| Crystal | Symmetry | Theory | Volume [Å³ per atom] |
|---|---|---|---|
| trigonal MgScTa | P3m1 | optPBE-vdW | 21.1 |
| trigonal Be$_{4}$CdMgTe$_{6}$ | P3 | PBEsol | 25.6 |
| rhombohedral CdPb$_{3}$SSe$_{3}$ | R3m | r2SCAN | 27.0 |
| rhombohedral InNi$_{3}$Sn$_{2}$ | R32 | r2SCAN | 17.1 |